Mn$_5$GeSi$_2$ (Amm2) / DFT-r2SCAN / largest atomic moment: 3.32 μB / magnetisation: 1.60 T / size of the spin polarisation at Fermi level: 7 % / lead of parallel spins over the best other order: 32 meV per magnetic atom
CaScO(BO$_3$) (Pnma) / r2SCAN, quasi-harmonic to first order / mean linear thermal expansion at 300 K by r2SCAN: 9.8 10⁻⁶/K / mean linear thermal expansion from 300 to 1000 K by r2SCAN: 11.3 10⁻⁶/K / mean Grüneisen parameter at 300 K by r2SCAN: 1.398 / thermal pressure coefficient at 300 K by r2SCAN: 3.42 MPa/K
Sr$_2$CuO$_3$Cl (P4/nmm) / r2SCAN+U+rVV10 / largest atomic moment: 0.78 μB / magnetisation: 0.00 T / lead of parallel spins over the best other order: -124 meV per magnetic atom
ScZrPt$_6$ (P6$_3$/mmc) / G0W0@r2SCAN / lifetime of electrons at 2 eV by G0W0: 14.6 fs / inelastic mean free path of electrons at 2 eV by G0W0: 2.3 nm / inelastic mean free path of electrons at 5 eV by G0W0: 1.0 nm / lifetime of holes at 2 eV by G0W0: 6.9 fs / inelastic mean free path of holes at 2 eV by G0W0: 1.9 nm
NbV2S (Cmcm) / DFT-r2SCAN / bulk modulus: 214 GPa
Pt7Cu (Fm-3m) / anisotropic Eliashberg theory in r2SCAN / superconducting temperature by anisotropic Eliashberg theory in r2SCAN: 0.8 K
Ta$_5$Se$_2$ (I4/mmm) / r2SCAN+rVV10 / shear modulus: 48 GPa / Young's modulus: 122 GPa
Ca$_2$Al$_2$O$_5$ (Ima2) / Boltzmann equation in r2SCAN / share of the lattice thermal conductivity that is tunnelling between modes at 600 K by the Boltzmann equation in r2SCAN: 36.62 % / ratio of the best direction's lattice thermal conductivity to the worst's at 600 K by the Boltzmann equation in r2SCAN: 1.19 / lattice thermal conductivity in its worst direction at 600 K by the Boltzmann equation in r2SCAN: 2.97 W/(m K) / mean width of the phonons, as a share of their frequency, at 600 K by the Boltzmann equation in r2SCAN: 7.48 % / mean lattice thermal conductivity in r2SCAN at 600 K: 3.24 W/(m K)
Sr$_4$GaSn$_3$ (Amm2) / DFT-r2SCAN / density: 4.75 g/cm³ / energy above competing phases: 5 meV/atom / cohesive energy: 3.22 eV/atom / states at Fermi level: 0.21 per eV per atom
AuAs2 (C2/c) / isotropic Eliashberg theory in r2SCAN / superconducting temperature by isotropic Eliashberg theory in r2SCAN: 2.2 K
SrSb$_3$O$_6$ (R$\bar{3}$) / DFT-r2SCAN / width of the hyperbolic range of photon energy: 0.43 eV / chroma C*: 12 / lightness L*: 45 / redness a*: -4 / yellowness b*: -11 / share of sunlight that a flat surface absorbs: 77 %
TiNiP2 (P63/mmc) / DFT-r2SCAN / net moment: 0.00 μB/atom
ThPtAl$_6$ (P4/mmm) / DFT-r2SCAN / computed band gap: 0.00 eV
Fe$_8$Al$_3$ (R$\bar{3}$m), wavelength: 633, thickness: 10 / r2SCAN, for the best-conducting or the mean polarisation (remark: above a zero of ε1 at 5.36 eV that is too damped to count) / energy of the lowest plasmon for the best-conducting or the mean polarisation: 17.11 eV
CuC2NH5I (P-1) / BSE on r2SCAN / linear dichroism of the N K edge: 6.84 Mb / depth of the N K edge's first peak under the conduction band by the Bethe-Salpeter equation: 1.6 eV
Ba$_3$SrCa$_2$W$_2$O$_{12}$ (P1) / DFT-HSE06 / computed band gap: 4.44 eV